When the H2O2 + SiH2(SiH3)2 reaction yielding SiH(OOH)(SiH3)2 + H2 in water (undissociated molecules at 1 mol/L in pure water, no explicit solvent) is calculated with DLPNO-CCSD(T)/CBS//B3LYP-D4 plus ωB97M-V/SMD solvation (remark: checked against only a few measurements), the ΔrG(25 °C) is -27.0 kJ/mol. When Mn on Si's site in diamond cubic Si (space group Fd-3m) (in its lowest form at each charge) is calculated with HSE06, the defect level E(+1/0) − Ev, hydrostatic strain with ΔV/V₀ = -1.5% is 0.277 eV, the defect level E(+1/0) − Ev, hydrostatic strain with ΔV/V₀ = +1.5% is 0.290 eV, the ε(+1/0) − E_VBM at +2% (001) biaxial strain, lowest-energy orientation is 0.056 eV and the (+1/0) charge transition level above the VBM at -1% strain under uniaxial stress along [110], most favorable defect orientation is 0.165 eV. We ran optB88-vdW//rev-vdW-DF2 on formation of cyclo[CCCH2CHCHCCHCH]* and H* from cyclo[CCCH2CHCHCCH2CH]* on the Rh(111) facet (remark: the same calculation in rev-vdW-DF2 missed its lab check) and found that its activation energy (Ea) relative to the adsorbed reactant state is 0.66 eV. We ran r²SCAN+rVV10 on anatase-phase TiO2 with 2 Er substituted for Ti and 1 O atom removed in a cell of 12 formula units (lowest arrangement found, stress-free, space group P1, the ideal anatase cell's axes a ≤ b) (remark: not checked against measurements; the cell is polar, so this may be a frozen ferroelectric's response; includes local shifts around the defects) and found that its ionic polarisation (point-charge model, formal valences) is 1.5 μC cm⁻². We ran rev-vdW-DF2//r²SCAN+rVV10 on the etch step *Co + *Br → CoBr(g) (the Co is an adatom, and takes Br from the terrace) on Co(0001) with 1.2 Br per nm² on its terrace (0.84 nm² cell) (remark: not checked against measurements) and found that its reaction barrier is 0.29 eV. When V_O defect in amorphous In-Ga-Zn oxide, In/Ga/Zn = 3/2/1 (174-atom sample no. 6) is calculated with HSE06 + transition-state theory with r²SCAN prefactors (remark: a learned potential made the glass; not checked against measurements), the log D (base 10, D in cm²/s) at 100 °C with EF pinned at the CBM and trapping in the 0 charge state is -19.4, the log D (base 10, D in cm²/s) at 200 °C with EF pinned at the CBM and trapping in the 0 charge state is -15.1, the log D (base 10, D in cm²/s) at 300 °C with EF pinned at the CBM and trapping in the 0 charge state is -12.3 and the log D (base 10, D in cm²/s) at 400 °C with EF pinned at the CBM and trapping in the 0 charge state is -10.4. When AlN (wurtzite), Mg content 8.33% and Zr content 8.33% of cation sites ((0001) film at -2% biaxial strain, one quasi-random Al40Mg4Zr4N48 cell) is calculated with r²SCAN+rVV10, the mean basal-plane Born effective charge of N (⊥ c) is -2.61 e and the average Born effective charge of N, ∥ c is -2.77 e. We ran r²SCAN on RuAl (CsCl prototype), Σ3 (112)[1-10] symmetric tilt grain boundary, Mo on Al site (substituting on the most compressed Al site, one solute atom per 0.87 nm²) (remark: not checked against measurements; the host has moments that may be an artifact) and found that its segregation energy relative to a substitutional site in bulk RuAl (negative = favorable segregation) is 0.09 eV. When an O atom (bonded to 3 In and 1 Zn; 3.29 Å from the defect) at interstitial H (charge -1; as a hydroxyl; nearest metals Ga at 2.4 Å, In at 2.6 Å, In at 2.6 Å, In at 2.6 Å and In at 2.9 Å) in amorphous In-Ga-Zn oxide (In:Ga:Zn = 2:2:1) is calculated with LAK on r²SCAN geometries (remark: such values missed their lab check; a learned potential made the glass; it may ionize in a larger cell; metals trap two of the electrons, and in HSE06 such forms are almost never as stable as charge +1), the C_Q (e²qQ/h) of ¹⁷O is 2.20 MHz. We ran PBEsol on vanadium (V, which isn't a vacancy) on W's site in W (space group Im-3m) (remark: this method missed its lab check) and found that its relaxation volume ΔV_rel is -2.6 Å^3, its dE_f/dε for biaxial strain in the (110) plane, tension positive is 61 meV/% and its slope of defect formation energy vs. axial tensile strain, uniaxial stress in the [100] direction is 24 meV/%. We ran HSE06-D3(BJ)//r²SCAN+rVV10 with a CCSD(T) cluster correction on the reaction O-H* + GeMe4 → O-GeMe3* + CH4 (first ligand exchange) on α-cristobalite SiO2(101) with a single-silanol surface concentration of 4.9 × 10¹⁴ cm⁻² (1.63 nm² cell) (remark: r2SCAN+rVV10 missed its lab check on barriers) and found that its Ea (from the adsorbed state) is 1.87 eV, its ΔE‡ relative to separated reactants is 1.36 eV, its E(TS) − E(adsorbed products) is 2.74 eV and its overall energy barrier including desorption (largest rise from any state to a subsequent one) is 1.87 eV. We ran r²SCAN+rVV10 on Nb(NMe2)5 adsorbed on bare Cu(111) (coverage 0.67 per nm², intact) and found that its closest bonding distance of adsorbate H to surface Cu is 2.30 Å, its largest change in d(Nb–N) from the free to the adsorbed molecule is 0.018 Å, its largest change in d(C–H) from the free to the adsorbed molecule is 0.017 Å and its largest change in d(C–N) from the free to the adsorbed molecule is -0.015 Å. When N on O's site next to N on O's site in InGaZnO4 (space group P2/m) (Ga and Zn ordered in rows, charge +3, spin 1/2, on the O site with 2 Ga and 2 Zn at a mean 1.99 Å and the O site with 1 Ga and 3 In at a mean 2.15 Å, about Cs symmetry, nucleus: Ga with 3 O at 1.80 to 1.83 Å and 1 N at 1.98 Å, 2.47 Å from the atom with the most spin) is calculated with PBEsol on HSE06 geometries, the Voronoi spin population of the atom is 0.052 electrons. When one Co atom on free-standing pristine monolayer 1T-ZrS2 (where it lands, in a periodic sheet of 48 atoms) is calculated with r²SCAN+rVV10 (remark: the spin state depends on the k-mesh), the highest occupied level relative to vacuum on the atom side is -5.18 eV and the LUMO level, with the atom-side vacuum level as zero is -5.06 eV. When the NBr + Br⁻ channel of DEA to gaseous NBr2 is calculated with B2GP-PLYP-D3(BJ)//ωB97X-D3(BJ) (remark: not checked against measurements), the Eth (thermochemical, 0 K) is -1.72 eV. When the gas-phase dissociation GeMe(NH2) → GeMe + NH2 is calculated with ωB97M-V//ωB97X-D3(BJ) (remark: not checked against measurements), the bond dissociation energy D_0 is 3.76 eV. When YMgIn (space group P-62m) (r2SCAN structure) is calculated with r²SCAN, the (ρ₀λ)_a, constant mean free path is 134 ×10⁻¹⁶ Ω m², the ρ₀λ product along c (constant mean free path approximation) is 48.6 ×10⁻¹⁶ Ω m² and the resistivity-mean free path product ρλ in the constant-λ approximation (from the orientationally averaged conductivity) is 84.6 ×10⁻¹⁶ Ω m². When V_OH defect (one H inside an O vacancy) in a-In-Ga-Zn-O with In:Ga:Zn = 1:1:4 (mean over 3 sites with 1 In + 3 Zn around the site) is calculated with HSE06 (remark: a learned potential made the glass; not checked against measurements; leaves out levels buried in the valence band; some of its traps are shallow in r2SCAN, and may ionise in a larger cell), the filled KS defect level vs. CBM, q = -1 is -0.92 eV. When interstitial C at the asymmetric 40.5° grain boundary (5 -14 3)/(-5 -13 6) (Σ23) in bcc Mo (site ranked 61 of 82 from the most stable by a learned potential, 0.66 solute atoms per nm²) is calculated with PBEsol + Landauer transport (remark: the same calculation in r2SCAN missed its lab check on pure metals' clean boundaries), the change in specific resistance relative to the clean grain boundary is 0.041 fΩ m², the specific resistance is 0.932 fΩ m², the average electron reflection coefficient, incident from the (5 -14 3) grain is 54.2 %, the average electron reflection coefficient, incident from the (-5 -13 6) grain is 53.7 % and the ballistic Landauer conductance per unit area is 0.5785 ×10¹⁵ S/m². When polar orthorhombic (Pca21) HfO2 with Cr on 12.5% of the cation sites and compensating vacancies on 3.12% of the O sites (stress-free, one quasi-random Hf28Cr4O62 cell) is calculated with r²SCAN (remark: not checked against measurements), the a lattice parameter is 5.221 Å, the cell parameter b is 5.003 Å and the c-axis lattice constant is 5.057 Å. We ran RPBE on a single Mo atom adsorbed on a pseudomorphic Rh bilayer on Ru(0001) (remark: the same calculation in r2SCAN+rVV10 missed its lab check on metal adatoms; the added element's arrangement is assumed) and found that its adsorption energy referenced to the isolated gas-phase atom (negative if bound) is -4.773 eV. When the reaction InMe3 → InC2H6* + CH3* (InMe3 = trimethylindium) on amorphous Al2O3 with 7.2 OH/nm² (1.11 nm² cell, gas at 10 Pa) is calculated with transition-state theory on optB88-vdW//r²SCAN+rVV10 (remark: r2SCAN+rVV10 missed its lab check on sticking probabilities; includes a surface proton's move; one patch of a glass that a learned potential made; the slab has a lower form), the log10(k/s⁻¹) from the adsorbed state at 250 °C is 8.8. When the reaction [C4H9O3P]H* + Ru(EtCp)2 → [C4H9O3P]Ru(EtCp)* + EtCpH (Ru(EtCp)2 = bis(ethylcyclopentadienyl)ruthenium) at a full inhibitor layer of butylphosphonic acid (bound by BuPO3H2 → PC4H10O3* + ½ H2; 5.6 per nm²) on clean (100) surface of TiN (1.78 nm² cell) is calculated with optB88-vdW//r²SCAN+rVV10 (remark: not checked against measurements; from a constrained structure, not a true saddle), the apparent barrier (transition state vs. separated reactants) is 8.80 eV. When Ti migration by the vacancy mechanism in zinc-blende GaAs (space group F-43m) (path: the lowest for long-range travel, on Ga's site, paired with a vacancy of Ga, charge -2) is calculated with PBEsol (remark: a rival form or path lies close; the same calculation in r2SCAN missed its lab check), the lowest eigenvalue of the saddle-point elastic dipole tensor relative to the orientation-averaged ground state (positive for lattice expansion) is -1.5 eV, the ΔP2 (ΔP1 ≤ ΔP2 ≤ ΔP3), principal values of the saddle-point elastic dipole minus the orientation-averaged ground-state dipole, positive = expansive is 0.0 eV and the highest principal value of the activation elastic dipole tensor (saddle point minus orientation-averaged ground state, positive for expansion) is 5.1 eV. We ran ωB97M-V//ωB97X-D3(BJ) on electron attachment to an isolated Al(NCO)2 molecule with dissociation into neutral Al(NCO) and the NCO⁻ anion (remark: not checked against measurements) and found that its Eth (thermochemical, 0 K) is -0.47 eV. When CaAu5 (space group F-43m, No. 216) (r2SCAN structure) is calculated with LAK + Boltzmann transport with a constant mean free path (remark: the same calculation in r2SCAN missed its lab check), the Hall carrier concentration nH at 295 K (from the magnitude of the mean RH) is 7.82 ×10²² cm⁻³ and the Hall mobility per nm of mean free path at 295 K is 0.397 cm2/V·s. We ran r²SCAN+rVV10 on Mg-doped monoclinic ZrO2 (P21/c) with Mg on 3.12% of cation sites and charge-compensating vacancies on 1.56% of O sites (clamped to the polar phase's (111) plane at -1% biaxial strain, in its own lowest orientation, one quasi-random Zr31MgO63 cell) (remark: not checked against measurements; the monoclinic phase is strongly distorted) and found that its pseudocubic lattice parameter, shortest axis is 5.090 Å, its bpc (apc ≤ bpc ≤ cpc) is 5.160 Å and its pseudocubic long-axis length is 5.346 Å. We ran ωB97X-D3(BJ) on an intermediate species in the vapor-phase ligand exchange of ZnCl2 with AlI3 producing ZnClI and AlClI2 (singlet, with both the old and the new bonds) and found that its Zn–Cl distance (bond broken in the reaction) is 2.52 Å, its Zn-Cl Mayer bond order (bond broken by the reaction) is 0.39, its Al–I distance (bond broken in the reaction) is 2.56 Å, its Al-I Mayer bond order (bond broken by the reaction) is 0.80, its distance between the Zn and I atoms that become bonded in the reaction is 2.69 Å and its zinc-iodine bond order from Mayer analysis for the bond that the reaction forms is 0.58. When C15 HfMo2 is calculated with r²SCAN, the unit-cell parameter a is 7.548 Å. When HfMo2 (Fd-3m) is measured, a = 7.56 Å (C15 Cu2Mg type). We ran LAK on r²SCAN geometries on an O atom (bonded to 4 In; to 3 In without the defect; 3.47 Å from the defect) at an O vacancy holding one H (charge -1; as H on metal; the missing O was bonded to 2 In and 2 Zn; nearest metals Zn at 1.8 Å, In at 2.0 Å, Zn at 2.3 Å, In at 2.7 Å and In at 3.7 Å) in non-crystalline In–Ga–Zn oxide with [In]:[Ga]:[Zn] = 5:1:6 (remark: such values missed their lab check; a learned potential made the glass; it may ionize in a larger cell; metals trap two of the electrons, and in HSE06 such forms are almost never as stable as charge +1) and found that its C_Q (e²qQ/h) of ¹⁷O is 2.58 MHz. We ran r²SCAN on AlN (wurtzite), Ca content 8.33% and Zr content 8.33% of cation sites ((0001) film at +3% biaxial strain, one quasi-random Al40Ca4Zr4N48 cell) (remark: not checked against measurements) and found that its a lattice parameter is 3.307 Å and its c-axis lattice constant is 4.928 Å. We ran ωB97X-D3(BJ) on gaseous VI⁺ (quartet, cation of: vanadium monoiodide) and found that its r(V-I) is 2.434 Å.